DFT results

CuZnF5 (P21/c) | r2SCAN+U | elongation of the equilibrium shape 1.09 | share of the equilibrium shape on its main form of face 28 % | sphericity of the equilibrium shape 0.90
Sr2BeAs2 (Ibam), (010) surface plane | r2SCAN+rVV10 | surface energy 0.59 J/m²
CuSn2As3 (Cc), (010) surface | DFT (r2SCAN) (remark: on (010), next to As and Sn) | barrier to splitting gaseous H2 in r2SCAN 0.5 eV | energy of H2's fragments side by side in r2SCAN -0.58 eV | transition-state energy for splitting H2 in r2SCAN 0.50 eV
GdLu2Al5O12 (I4122) | r2SCAN+rVV10 (remark: the magnetic order is undecided) | magnetic moment 0.00 μB per atom
CdAlSbTe (R3m) | HSE06+D3 | density 5.16 g/cm³
Pd5Tl3 (Pbcm), (110) surface plane | DFT (r2SCAN) | work function 4.40 eV
Fr2SrF4 (Pbam) | r2SCAN+rVV10 | magnetic moment 0.00 μB per atom
La8(CN2)3N6 (P-31m) | hybrid DFT (HSE06) | formation energy -1.08 eV per atom